Within r2SCAN+rVV10, a single W adatom on a bilayer of Cu adopting the in-plane lattice of W(110) (remark: this method missed its lab check on metal adatoms; the adatom is metastable, as it's lower once it enters or rearranges the surface; the adatom is partly embedded, or the surface buckles under it; functionals disagree on its spin; the added element's arrangement is assumed) is found to have an adsorption energy from the free atom (negative if bound) of -5.123 eV.
an isolated Mn adatom on strained Cu(100) (in-plane ε<sub>xx</sub> = ε<sub>yy</sub> = −3%) was studied in r2SCAN+rVV10 (remark: this method missed its lab check on metal adatoms), where its adsorption energy from the free atom (negative if bound) equals -2.813 eV.
Within RPBE, Co/Ir(110) (single adatom) (remark: the same calculation in r2SCAN+rVV10 missed its lab check on metal adatoms) is found to have an adsorption energy from the free atom (negative if bound) of -4.232 eV.